Calculated properties

According to r2SCAN, a (10-10) slab of PdPrSn (P-62m, hexagonal) (terminated by Pr over Pd) has an azimuthally averaged tensile surface stress of 1.2 N/m.